tetragonal TaNbSn (1 0 0) surface [I4mm], 7.0 Å slab
functional: HISS+SOC
remark: doubtful: it includes the strain energy of another functional's geometry
γ_surf: 2.5 J/m2